DFT results

clean (0001) surface of cobalt, C atom (in C8H10O2Ru; bonded to 3 H and C; one of 2 alike) of the adsorbed product of the step Ru(dmbd)(CO)3 → Ru(dmbd)(CO)2* + CO* (dmbd = 2,3-dimethylbutadiene), θ = 1.19 nm⁻² / RPBE ΔSCF on r2SCAN+rVV10 geometries (remark: not checked against measurements; the product may have lower forms) / core-level C 1s binding-energy shift (relative to C bonded to 3 H and C in gaseous Ru(dmbd)(CO)3, after adding the adsorbate-free surface's work function): -1.55 eV
clean CoSi₂(111) with the surface stacking sequence Si/Co/Si, C atom (bonded to O and Mo, and to Co of the surface) of intact adsorbed Mo(CO)6, θ = 0.91 nm⁻² / RPBE ΔSCF on r2SCAN+rVV10 geometries (remark: not checked against measurements; at best metastable, as a reacted form is lower) / chemical shift ΔEb of the C 1s photoelectron line after adding the work function of the surface without adsorbates, taking C attached to O and Mo in gas-phase Mo hexacarbonyl as zero: -2.93 eV
Si(100)-(2×1), with one OH and one H on each dimer, and every OH on the same side of the row, C atom (in C5H2F6O2; bonded to 3 F and C; one of 2 alike) of reacted hexafluoroacetylacetone (enol) (inserted into a surface Si-Si bond), coverage 0.85 per nm² / HSE06 ΔSCF on r2SCAN+rVV10 geometries (remark: not checked against measurements; other products may be lower; less sure, as electrons probably drifted into a level that the hole pulls down) / C 1s BE shift relative to the C site in gaseous H(hfac) with bonds to 3 F and C and heavy-atom neighbors at 1.34, 1.34, 1.34 and 1.52 Å: -2.76 eV
hydroxyl-covered monoclinic HfO₂(-111) with OH densities of 2.3 nm⁻² (terminal) and 2.3 nm⁻² (bridging), C atom (in C2H7HfNO; bonded to 3 H and N; one of 2 alike) of the adsorbed product of the step (O)2Hf(NMe2)2* + H2O → (O)2Hf(NMe2)(OH)* + HNMe2 (earlier: Hf(NMe2)4 binds at O-H and loses NMe2 as HNMe2, then the grafted group loses NMe2 as HNMe2 to another O-H), θ = 0.76 nm⁻² / r2SCAN ΔSCF on r2SCAN+rVV10 geometries (remark: not checked against measurements; the product may have lower forms) / C 1s binding energy minus that of C bonded to 3 H and one N in Hf(NMe2)4 gas: -0.47 eV / ΔBE_initial(C 1s) relative to C bound to 3 H and N in gas-phase TDMAHf: 0.51 eV / final-state contribution to the C 1s binding energy shift relative to C bonded to 3 H and N in gas-phase Hf(NMe2)4: -0.98 eV
bare Mo(110), C atom (bonded to H and 2 C, and to 3 Mo of the surface) of intact adsorbed HfCp2Me2, coverage 0.89 per nm² / r2SCAN ΔSCF on r2SCAN+rVV10 geometries (remark: not checked against measurements; partly dissociated, with a bond stretched by over 18%; at best metastable, as a reacted form is lower) / core-level C 1s binding-energy shift (relative to C bonded to H, 2 C and Hf in gaseous HfCp2Me2, after adding the adsorbate-free surface's work function): -0.57 eV / initial-state part of the C 1s shift (relative to C bonded to H, 2 C and Hf in gaseous HfCp2Me2, after adding the adsorbate-free surface's work function): 2.06 eV / final-state (screening) part of the C 1s shift (relative to C bonded to H, 2 C and Hf in gaseous HfCp2Me2, after adding the adsorbate-free surface's work function): -2.63 eV
hydrogen-passivated Si₀.₅Ge₀.₅(100)-2×1 surface (one H on each dimer atom), C atom (in C2H5; bonded to 3 H and C) of reacted ZnEt2 (split into C2H5Zn (on Ge) and C2H5 (on Si)), θ = 0.82 nm⁻² / HSE06 ΔSCF on r2SCAN+rVV10 geometries (remark: not checked against measurements; one random arrangement of the alloy; other products may be lower) / core-level C 1s binding-energy shift (relative to C bonded to 3 H and C in gaseous ZnEt2): -0.64 eV
4H-SiC, fluorine in an interstitial position (Fᵢ), 4H polytype, charge +1, atom: C with 1 F at 1.50 Å and 3 Si at 1.86 to 1.88 Å, 1.5 Å from the defect / r2SCAN ΔSCF (remark: such values missed their lab check) / C 1s BE shift referenced to the same crystallographic site in the pristine host: 2.55 eV / C 1s core-level shift with respect to the site-averaged pristine bulk value: 2.58 eV / C 1s BE shift due to initial-state effects, relative to the same lattice site in the pristine bulk: 2.30 eV / final-state contribution to the C 1s core-level shift relative to the same site in the perfect crystal: 0.25 eV
bare alpha-Al₂O₃ (0001), C atom (bonded to 3 H and Al, and to Al of the surface; one of 2 alike) of intact adsorbed AlMe2(OiPr), θ = 0.73 nm⁻² / PBEsol ΔSCF on r2SCAN+rVV10 geometries (remark: not checked against measurements; at best metastable, as a reacted form is lower) / C 1s binding energy shift relative to C bonded to 3 H and Al in gas-phase AlMe2(OiPr): -0.04 eV
amorphous Si₃N₄ with NH₂ and NH surface densities of 4.3 and 4.3 nm⁻², respectively, C atom (in C7H6O; bonded to 3 C) of reacted benzaldehyde (inserted into a surface Si-N bond), θ = 0.86 nm⁻² / r2SCAN ΔSCF on r2SCAN+rVV10 geometries (remark: not checked against measurements; one small patch, and a learned potential made the glass; the surface is metastable, as it has a lower form; other products may be lower) / core-level C 1s binding-energy shift (relative to C bonded to 3 C in gaseous benzaldehyde): -1.23 eV / initial-state part of the C 1s shift (relative to C bonded to 3 C in gaseous benzaldehyde): -0.07 eV / final-state (screening) part of the C 1s shift (relative to C bonded to 3 C in gaseous benzaldehyde): -1.16 eV
N-incorporated SiO₂ on the polar surfaces of 4H-SiC, C atom (bonded to 1 H at 1.11 Å and 3 Si at 1.90 to 1.97 Å; bonded to the added H; 3.8 Å into the 4H-SiC from the interface at the Si face (0001) of 4H-SiC) at interstitial H (charge +1; 4.5 Å into the 4H-SiC from the interface at the Si face (0001) of 4H-SiC) in a stack / r2SCAN ΔSCF on HSE06 geometries (remark: atoms' shifts narrowly missed their lab check; one small model of the interface) / C 1s CLS vs. the mean BE inside defect-free 4H-SiC: 1.61 eV
bare, unpassivated (100) TiN, C atom (bonded to 3 H and Si; one of 2 alike) of intact adsorbed SiMe2(NMe2)2, θ = 0.86 nm⁻² / RPBE ΔSCF on r2SCAN+rVV10 geometries (remark: not checked against measurements; the hole is probably overscreened in this small cell) / vacuum-referenced C 1s binding-energy shift (work function of the adsorbate-free surface added) vs. gas-phase SiMe2(NMe2)2 (C bonded to 3 H and Si): -1.13 eV
O-precovered Ru(0001) (0.25 ML, hcp sites, 2×2), C atom (bonded to 3 H and Pt; one of 2 alike) of intact adsorbed Pt(MeCp)Me3, θ = 0.99 nm⁻² / PBEsol ΔSCF on r2SCAN+rVV10 geometries (remark: not checked against measurements; partly dissociated, with a bond stretched by over 18%) / C 1s core-level shift (CLS) referenced to C bonded to 3 H and Pt in a free MeCpPtMe3 molecule, with the adsorbate-free substrate's work function added: -0.10 eV
hydroxylated wurtzite ZnO(0001) surface with 5.6 OH per nm² in bridge sites, C atom (in C2H5S; bonded to 3 H and C) of the adsorbed product of the step OH* + EtSH → SEt* + H2O, θ = 0.92 nm⁻² / PBEsol ΔSCF on r2SCAN+rVV10 geometries (remark: not checked against measurements; the slab has an unscreened polarization field; the product may have lower forms) / C 1s ΔBE vs. C bonded to 3 H and C in EtSH gas: -2.15 eV
0.25 ML O(fcc)/Ir(111)-(2×2), C atom (bonded to 3 H and C; one of 3 alike) of intact adsorbed AlEt3, θ = 0.98 nm⁻² / r2SCAN ΔSCF on r2SCAN+rVV10 geometries (remark: not checked against measurements; at best metastable, as a reacted form is lower) / core-level C 1s binding-energy shift (relative to C bonded to 3 H and C in gaseous AlEt3, after adding the adsorbate-free surface's work function): -1.32 eV / initial-state part of the C 1s shift (relative to C bonded to 3 H and C in gaseous AlEt3, after adding the adsorbate-free surface's work function): 1.64 eV / final-state (screening) part of the C 1s shift (relative to C bonded to 3 H and C in gaseous AlEt3, after adding the adsorbate-free surface's work function): -2.96 eV
SiO₂(101) (α-cristobalite, single SiOH: 4.9 nm⁻²), C atom (in C3H7O2Si; bonded to 3 H and Si; one of 2 alike) of the adsorbed product of the step O-SiMe2(NMe2)* + HCOOH → O-SiMe2(O2CH)* + HNMe2 (earlier: SiMe2(NMe2)2 binds at O-H and loses NMe2 as HNMe2), θ = 0.61 nm⁻² / HSE06 ΔSCF on r2SCAN+rVV10 geometries (remark: not checked against measurements; the product may have lower forms) / C 1s core-level shift with respect to C bound to 3 H and Si in gaseous bis(dimethylamino)dimethylsilane: 0.52 eV
OH-terminated amorphous InGaZnO₄ (6.9 OH nm⁻²), C atom (in C5HF6O2; bonded to O and 2 C; one of 2 alike) of reacted hexafluoroacetylacetone (enol) (split into C5HF6O2 (on Ga) and H (on O)), θ = 0.86 nm⁻² / r2SCAN ΔSCF on r2SCAN+rVV10 geometries (remark: not checked against measurements; one small patch, and a learned potential made the glass; the surface is metastable, as it has a lower form; other products may be lower; less sure, as electrons probably drifted into a level that the hole pulls down) / C 1s binding energy shift relative to C bonded to O and 2 C in gas-phase Hhfac (heavy-atom neighbors at 1.23, 1.43 and 1.54 Å): -1.87 eV / final-state (screening) part of the C 1s shift (relative to C bonded to O and 2 C in gaseous Hhfac, 1.23, 1.43 and 1.54 Å from its heavy neighbours): -1.53 eV
bare Al(111), C atom (bonded to 3 H and N; one of 2 alike) of intact adsorbed SiMe3(NMe2), coverage 0.91 per nm² / r2SCAN ΔSCF on r2SCAN+rVV10 geometries (remark: not checked against measurements; the hole is probably overscreened in this small cell) / C 1s BE shift from C attached to 3 H and one N in TMSDMA vapor, after addition of the adsorbate-free substrate's work function: -0.63 eV / final-state component of the C 1s CLS vs C bonded to 3 H and N in Me3SiNMe2(g), with the adsorbate-free surface work function Φ added: -2.16 eV
bare C54-TiSi2(001), C atom (in C4F3; bonded to 2 C, and to Si and Ti of the surface) of reacted hexafluorobutadiene (split into C4F3 (on Si and Ti) and 3 × F (on Ti)), coverage 0.64 per nm² / r2SCAN ΔSCF on r2SCAN+rVV10 geometries (remark: not checked against measurements; the thin slab distorts; the surface is metastable, as it has a lower form; other products may be lower) / core-level C 1s binding-energy shift (relative to C bonded to 2 C and F in gaseous C4F6, after adding the adsorbate-free surface's work function): -6.82 eV / initial-state part of the C 1s shift (relative to C bonded to 2 C and F in gaseous C4F6, after adding the adsorbate-free surface's work function): -3.10 eV / final-state (screening) part of the C 1s shift (relative to C bonded to 2 C and F in gaseous C4F6, after adding the adsorbate-free surface's work function): -3.72 eV
clean (110) surface of tungsten, C atom (bonded to 3 H and O) of intact adsorbed SiMe3(OMe), θ = 0.88 nm⁻² / r2SCAN ΔSCF on r2SCAN+rVV10 geometries (remark: not checked against measurements) / core-level C 1s binding-energy shift (relative to C bonded to 3 H and O in gaseous SiMe3(OMe), after adding the adsorbate-free surface's work function): -0.80 eV / initial-state part of the C 1s shift (relative to C bonded to 3 H and O in gaseous SiMe3(OMe), after adding the adsorbate-free surface's work function): 1.93 eV / final-state (screening) part of the C 1s shift (relative to C bonded to 3 H and O in gaseous SiMe3(OMe), after adding the adsorbate-free surface's work function): -2.73 eV
clean (111) surface of copper, C atom (bonded to 2 H, O and C) of intact adsorbed EtOH, θ = 1.14 nm⁻² / RPBE ΔSCF on r2SCAN+rVV10 geometries (remark: not checked against measurements; the hole is probably overscreened in this small cell) / core-level C 1s binding-energy shift (relative to C bonded to 2 H, O and C in gaseous EtOH, after adding the adsorbate-free surface's work function): -1.06 eV
bare, unpassivated (110) NiAl, C atom (bonded to 3 H and Zn; one of 2 alike) of intact adsorbed ZnMe2, θ = 1.08 nm⁻² / r2SCAN ΔSCF on r2SCAN+rVV10 geometries (remark: not checked against measurements; at best metastable, as a reacted form is lower) / core-level C 1s binding-energy shift (relative to C bonded to 3 H and Zn in gaseous ZnMe2, after adding the adsorbate-free surface's work function): -1.97 eV / initial-state part of the C 1s shift (relative to C bonded to 3 H and Zn in gaseous ZnMe2, after adding the adsorbate-free surface's work function): 0.60 eV / final-state (screening) part of the C 1s shift (relative to C bonded to 3 H and Zn in gaseous ZnMe2, after adding the adsorbate-free surface's work function): -2.57 eV
bare Rh(111), C atom (bonded to 3 H and Al) of intact adsorbed AlMe2(OiPr), coverage 1.01 per nm² / PBEsol ΔSCF on r2SCAN+rVV10 geometries (remark: not checked against measurements; partly dissociated, with a bond stretched by over 18%; at best metastable, as a reacted form is lower) / ΔEB(C 1s) relative to C bonded to 3 H and Al in AlMe2(OiPr)(g), after adding the adsorbate-free surface's work function Φ: -1.12 eV
molybdenite (MoS₂) (P6₃/mmc), carbon-hydrogen pair (C_S–Hᵢ), 2H polytype, at the measured lattice, charge -1, atom: C with 1 H at 1.09 Å and 3 Mo at 2.11 Å, part of the defect / r2SCAN ΔSCF (remark: such values missed their lab check) / C 1s BE shift referenced to the carbon-on-sulfur defect with charge -2: 0.96 eV / initial-state contribution to the C 1s core-level shift relative to substitutional C on the S site in charge state -2: 0.54 eV / final-state relaxation contribution to the C 1s BE shift (reference: C on the S sublattice at charge -2): 0.42 eV
diamond-cubic Ge (Fd-3m), carbon-phosphorus pair (C_Ge–P_Ge), at the measured lattice, charge -1, atom: C with 3 Ge at 1.94 to 1.95 Å, part of the defect / HSE06 ΔSCF on r2SCAN geometries (remark: such values missed their lab check; one k-point can split like atoms by about 0.3 eV) / C 1s BE shift referenced to the carbon-on-germanium defect with charge 0: -2.03 eV